Calculated properties

The band of the symmetric C-H stretch of CH3 bonded to Si (3 modes per cell) at the reacting site before the step O-H* + HfCl4 → O-HfCl3* + HCl on α-cristobalite SiO2(101) with 2.4 trimethylsilyl-capped oxygen atoms and 2.4 OH groups per nm² (1.6 nm² cell) was studied in r²SCAN+rVV10 (remark: one of several forms of this termination), where its mean bond distance of the stretching bonds equals 1.094 angstrom and its Cartesian spring constant between the bonded atoms along the internuclear axis equals 30.1 eV/Å².

the reaction W(CH3)6* → W(CH3)5* + CH3* on Si-terminated tetragonal WSi2(112) precovered with 7.2 H per nm² (1.24 nm² cell) was studied in RPBE//rev-vdW-DF2 (remark: the reactant is unbound in this method, so this means little), where its forward activation barrier from the adsorbed reactant equals 0.53 eV.

An O atom (bonded to 1 In and 3 Zn; 3.16 Å from the defect) at interstitial H (charge -1; as H on metal; nearest metals In at 1.8 Å, Zn at 2.6 Å, In at 3.1 Å, Zn at 3.1 Å and Zn at 3.1 Å) in non-crystalline In-Zn oxide of metal composition In:Zn = 1:1 was studied in r2SCAN meta-GGA (remark: not checked against measurements; a learned potential made the glass; usually not the lowest form at this charge; without the cell's charged background, about 0.2 eV higher per unit of positive charge; with the core hole its sign may differ), where its O 1s binding energy shift in the initial-state approximation, relative to the O mean in the pristine film equals -0.37 eV and its initial-state contribution to the O 1s binding energy shift, referenced to the same atom with no defect present equals -0.01 eV.

H3O⁺-promoted acid hydrolysis of the B–O bond of the B(OH)2–OSi(OH)3 cluster in water (model of borosilicate glass) (4 further explicit waters, etchant at 1 mol/L, associative path) was studied in PBE0-D3(BJ)/SMD//B3LYP-D4 (remark: this method missed its lab check; probably too high, as the hydronium must stay beside the bond), where its complexation free energy at 25 °C (reactant complex minus separated reactants) equals 20.1 kJ/mol, its Gibbs free energy change at 25 °C from the separated reactants to transition state 1 (B-O bond-forming step) equals 54.6 kJ/mol, its free energy of intermediate 1 (adduct) at 25 °C with respect to the separated reactants equals 41.1 kJ/mol, its ΔG(separated reactants → adduct Int2) at 25 °C equals 58.6 kJ/mol, its G(TS3, B-O breaking + H transfer) − G(separated reactants) at 25 °C equals 61.0 kJ/mol and its G(product complex) − G(separated reactants) at 25 °C equals 22.8 kJ/mol.